Calculations on the (110) face of RhNiAl2 in Fm-3m (film thickness 16.6 Å) with DFT-HSE06 yield a work function φ of 4.92 eV.
With LDA+U, we obtain for the (11-20) surface of RbAmO2F2 in R-3m (6.3 Å film) a max. atomic spin moment ms of 3.527 μB.
With rev-vdW-DF2, we obtain for the neutral Nb vacancy (V_Nb) in TiNbAl2 in P4/mmm (32 atoms per supercell) an electronic DOS in a window of about ±0.4 eV centered on the Fermi energy of 0.658 states/eV per atom.
With DFT-HSE06, we obtain for the (100) face of Ca2CuF8 in C2/m (film thickness 4.4 Å) a calculated energy gap of 2.23 eV.
Calculations on Co substituting for Pt (Co_Pt) in half-Heusler CePtBi (1 out of 8) with DFT-PBEsol yield an electronic DOS in a window of about ±0.4 eV centered on the Fermi energy of 2.434 states/eV per atom, a spin polarisation of the electronic states near the Fermi level of 66.67 %, a net spin magnetization integrated over the cell of 6.686 μB and a max. atomic spin moment ms of 0.747 μB.
Calculations on the neutral Se vacancy (V_Se) in Ga2SSe2 in Imm2 (45 atoms per supercell) with evGW0@PBEsol yield a calculated largest energy gap near the Fermi level of 2.510 eV and a calculated gap between the highest occupied and lowest unoccupied levels of 2.510 eV.
With v2-sregTM, we obtain for Au3InAl in P2_1/m an electronic DOS in a window of about ±0.2 eV centered on the Fermi energy of 0.278 states/eV per atom.
Calculations on Ti2Pt2InBi in I-42d with rMS-RPBEl yield a hole conductivity effective mass (directional harmonic mean) of 0.711 m_0.
Calculations on a neutral Sc-on-Hf antisite defect (Sc_Hf) in ScHf2Co4Si4 in C2/m (pure-element reservoirs, 33-atom supercell) with r2SCAN+rVV10 (remark: doubtful: it includes the strain energy of another functional's geometry) yield an E_f of 0.28 eV.
Calculations on the (11-20) face of NaBeP in P-6m2 (film thickness 20.1 Å) with HSE12s yield a calculated direct band gap of 1.633 eV.
With DFT-PBEsol, we obtain for the neutral Ge vacancy (V_Ge) in LaZnRhGe2 in I-4m2 (pure-element reservoirs, 25-atom supercell) an E_f of 1.61 eV.
Calculations on Sc5AuAl4 in P4/mmm with HSEsol (remark: doubtful) yield an electronic DOS in a window of about ±0.2 eV centered on the Fermi energy of 0.420 states/eV per atom.
Calculations on the (001) face of vanadium trioxide in C2/m (film thickness 12.9 Å) with DFT-r2SCAN (remark: doubtful: the cells may be in different spin or electronic states, so their differences needn't come from the stated change) yield a γ_surf of 0.00 J/m2.
Calculations on the (010) face of V3C in Pnma (film thickness 9.8 Å) with SevenNet-l3i5 (machine-learned potential) yield a γ_surf of 3.11 J/m2.
Calculations on Co2NiAl5 in R-3m with SCAN+rVV10 yield an electronic DOS in a window of about ±0.4 eV centered on the Fermi energy of 0.524 states/eV per atom, a spin polarisation of the electronic states near the Fermi level of -33.39 % and a max. atomic spin moment ms of 1.732 μB.
Calculations on As substituting for Se (As_Se) (site 4 of 5) in Zr2Pt3Se10 in P-3m1 (1 out of 30) with HSE06+D3(BJ) yield a substitution energy E_sub of 1.77 eV.